First-principles data

crystal  symmetry  case  functional  remark  result
InGa3TeSe3  P3m1  +1% biaxial strain in the (0001) plane  PBE+D3(BJ)  -  cell parameter a 3.946 Å; c lattice constant 16.19 Å; mass density 5.237 g/cm3; mean nearest-neighbour distance 2.555 Å; shortest Te–neighbor distance in the first coordination shell 2.781 Å; maximum first-shell bond length around tellurium 2.781 Å
MgZnW2O8  P2  -2.4% uniaxial strain along [001]  PET-OMAD-S+D3(BJ) (machine-learned potential)  -  volume per atom 10.7 Å³/atom
SnC  No. 186  -  DFT (PBEsol)  -  cell parameter a 3.556 Å; c lattice constant 11.63 Å; mass density 6.818 g/cm3; mean nearest-neighbour distance 2.177 Å; shortest C–neighbor distance in the first coordination shell 2.177 Å; maximum first-shell bond length around carbon 2.184 Å
Zr3HfO8  No. 115  +2.25% biaxial strain in the (001) plane, other dimensions held  DFT (PBEsol)  -  mean nearest-neighbour distance 2.090 Å; shortest O–neighbor distance in the first coordination shell 2.083 Å; maximum first-shell bond length around oxygen 2.093 Å
Pt2CuAl6  I4/mmm  -0.75% biaxial strain in the (001) plane  r2SCAN+SOC  -  volume per atom 16.6 Å³/atom
PtSSe  No. 156  P3m1 order with 38% unlike pairs  MACE-MPA-0+D3(BJ) (machine-learned potential)  -  volume per atom 20.4 Å³/atom
ZnHgSeTe  No. 156  -  Stillinger-Weber (force field)  without LO-TO splitting  highest Γ-point phonon frequency 291 cm^-1
Ti2CN  R-3m  +1.6% uniaxial strain along [0001]  GFN1-xTB (tight binding)  -  volume per atom 9.6 Å³/atom